Compound	Space group	Case	Functional	Energy relative to the P-42m order [meV/atom]
LiAg2TaSe4	No. 46	-	r2SCAN meta-GGA	224.0
MgAl2Se4	P-42m	P222 order	r2SCAN meta-GGA	-0.023